Simulation summary

PbSn₃O₈ (Cmmm, #65), neutral Vac_Sn (site 2 of 2), periodic cell with 24 atoms by DFT-PBE => net spin magnetisation per cell 4 μ_B, maximum local spin moment 0.647 μ_B
Pb₈Se₅S₃, nanosheet by DFT (LDA) (remark: doubtful) => electron affinity χ 4.34 eV
Ge₃Si₃N₈ (Pm, #6), Al_Ge (site 3 of 3), 8.33% Al doping by DFT-PBE (remark: doubtful: the moment doesn't fit the electron count, so bands are partly filled on this k-mesh) => net spin magnetisation per cell 0.648 μ_B, maximum local spin moment 0.133 μ_B
Ti₂GeSi₃(1 0 0) surface (C2, #5), thickness t = 4.2 Å by vdW-DF-C09 => DOS within ~0.2 eV of E_F 0.600 states/eV per atom
KNi2In9 (P6/mmm), neutral In vacancy (next to 8 In and 2 Ni), 24-atom cell, from the pure elements by DFT-PBEsol => E_form 0.58 eV
Ta2CAl (R-3m) by DFT-PBE => DOS within ~0.2 eV of E_F 0.648 states/eV per atom, average Fermi velocity 4.090 10⁵ m/s
GdY2N3 (P-3m1), (11-20) surface, 3.4 Å film by SevenNet-l3i5+D3(BJ) (machine-learned potential) => E_surf 1.63 J/m^2
W₂GeSi₃ (Cmmm, #65) by PET-OMAD-S (machine-learned potential) => formation energy from the elements -0.32 eV atom⁻¹
TaVC (P3m1, #156), B_C, 1/9 substitution by DFT (r2SCAN) (remark: doubtful: it includes the strain energy of another functional's geometry) => energy of substitution 0.86 eV
IrPdSi₂(1 0 0) surface (Pmn2₁, #31), thickness t = 5.2 Å by DFT (r2SCAN) (remark: doubtful: it includes the strain energy of another functional's geometry) => E_surf 1.92 J/m^2
NbRu2Al (Fm-3m), Ti substituting for Nb, 1 in 8 by DFT-PBEsol => energy of substitution -0.65 eV
BaRuNiAs₂ (I4̄m2, #119), neutral Vac_Ba, periodic cell with 25 atoms by DFT-PBEsol => DOS within ~0.4 eV of E_F 0.653 states/eV per atom
GeSi2N4 (I-42d), B substituting for Si, 1 in 8 by DFT-PBEsol => a-axis length 6.484 Å, length of lattice vector c 6.590 Å, average distance from the impurity site to the 4 nearest atoms 1.596 Å, ΔV_atom/V_atom -2.552 %
Fe₃Ni₂₀B₆ (Fm3̄m, #225) by DFT-PBE => formation energy from the elements -0.23 eV atom⁻¹
Li₂AuGa (F4̄3m, #216), Si_Ga, 1/8 substitution by vdW-DF-cx => DOS within ~0.4 eV of E_F 0.296 states/eV per atom
Ag₄BrCl₃ (Pm3̄m, #221) by DFT-PBEsol (remark: doubtful: it includes the strain energy of another functional's geometry) => E_mix (ref. AgCl and AgBr, both Fm3̄m) 4.503 meV/atom
BiTaO4 (I41/amd), (110) surface, 7.9 Å film by SevenNet-0 (machine-learned potential) => E_surf 0.61 J/m^2
SnSiO₄(1 0 0) surface (I4̄, #82), thickness t = 7.9 Å by DFT (LDA) => electron affinity χ 5.99 eV
dhcp Al(0001) surface, thickness t = 6.9 Å by CHGNet 0.3.0 (machine-learned potential) => E_surf 0.38 J/m^2; vs expt.: Al (Fm-3m): mean surface energy = 1.08 J/m² (polycrystal)
CoNi₃Al₄ (P4/mmm, #123), Au_Co, 1/4 substitution by DFT-PBEsol => DOS within ~0.4 eV of E_F 0.462 states/eV per atom, spin polarization ratio near the Fermi energy -1.27 %, maximum local spin moment 0.453 μ_B
TiN (I4/mmm, #139), at a (001) biaxial strain of -0.75% by LAK => DOS within ~0.4 eV of E_F 0.398 states/eV per atom
MoSeTe (P3̄m1, #164), nanosheet, 1-layer slab by PET-MAD-S 1.6+D3(BJ) (machine-learned potential) => cleaving energy 0.44 J/m^2
RuNiSi2 (P21), (001) surface, 13.7 Å film by DFT-PBEsol => E_surf 2.16 J/m^2
Li3As (P6/mmm) by PET-OMAD-S+D3(BJ) (machine-learned potential) => formation energy from the elements -0.55 eV atom⁻¹; vs expt.: Li3As (P63/mmc): formation enthalpy = -0.881 eV/atom